Calculated properties

formula, method, remark, log₁₀ of the forward rate constant kf (s⁻¹) at 200 °C, log₁₀ of the forward rate constant kf (s⁻¹) at 300 °C, log₁₀ of the forward rate constant kf (s⁻¹) at 400 °C, "log₁₀(k_−1/s⁻¹), reverse step, per site with θ = 1 for each reacting adsorbate, T = 300 °C"
the reaction SiFCH3* → CH3* + SiF* on Ru(0001), harmonic transition-state theory on r2SCAN+rVV10//rev-vdW-DF2, the same calculation in rev-vdW-DF2 missed its lab check on barriers, 10.2, 10.5, 10.8, 6.0
decomposition of surface-bound CH2 to surface-bound CH and hydrogen adatom on Mo(110), harmonic transition-state theory on RPBE//rev-vdW-DF2, -, 11.2, 11.4, 11.5, 4.9